formula; symmetry; method; result
NaTi2O4; Fd-3m, No. 227; WC; formation energy -3.00 eV per atom
C6H6N2OTe2; P21; revTPSS; calculated band gap 0.73 eV